Task: estimate the BEEF-vdW on rev-vdW-DF2 geometries result for an ordered monolayer of the amine C8H19N (R-NH2 → RNH2*, R = octyl) on pristine (110) facet of Cu (remark: not checked against measurements; a thicker slab binds a little more weakly; a small difference, which magnifies errors).
Answer: differential reaction energy per molecule from 3.72 to 4.46 molecules/nm² (negative = favorable) -0.3 eV and differential reaction energy per molecule from 4.46 to 5.58 molecules/nm² (negative = favorable) -0.8 eV

Q: What does r2SCAN+rVV10 on rev-vdW-DF2 geometries give for an ordered monolayer of the sulfonic acid C10H5F17O3S (R-SO3H → RSO3* + ½ H2, R = 1H,1H,2H,2H-perfluorodecyl) on pristine (111) facet of Al (remark: not checked against measurements; a thicker slab binds a little more weakly; a small difference, which magnifies errors)?
A: The differential reaction energy per molecule from 2.42 to 2.90 molecules/nm² (negative = favorable) is -2.9 eV and the differential reaction energy per molecule from 2.90 to 3.63 molecules/nm² (negative = favorable) is -4.0 eV.

Task: estimate the r2SCAN+rVV10 on rev-vdW-DF2 geometries result for an ordered monolayer of the phosphonic acid C11H23O3P (R-PO(OH)2 → RPO3H* + ½ H2, R = undec-10-enyl) on pristine (111) facet of Ni (remark: not checked against measurements; a small difference, which magnifies errors).
Answer: differential reaction energy per molecule from 3.21 to 3.85 molecules/nm² (negative = favorable) -2.4 eV and differential reaction energy per molecule from 3.85 to 4.81 molecules/nm² (negative = favorable) -2.9 eV

Q: What does r2SCAN+rVV10 on rev-vdW-DF2 geometries give for an ordered monolayer of the alcohol C18H38O (R-OH → RO* + ½ H2, R = octadecyl) on uncoated NiAl(110) substrate (remark: not checked against measurements; a small difference, which magnifies errors)?
A: The differential reaction energy per molecule from 3.46 to 4.33 molecules/nm² (negative = favorable) is -2.9 eV.

Q: What does r2SCAN+rVV10 on rev-vdW-DF2 geometries give for an ordered monolayer of the carboxylic acid C12H25NO2 (R-COOH → RCOO* + H*, R = 11-aminoundecyl, H* on a surface anion) on bare wurtzite ZnO(10-10) (remark: not checked against measurements; a small difference, which magnifies errors)?
A: The differential reaction energy per molecule from 2.98 to 3.98 molecules/nm² (negative = favorable) is -2.5 eV and the differential reaction energy per molecule from 3.98 to 4.47 molecules/nm² (negative = favorable) is -2.0 eV.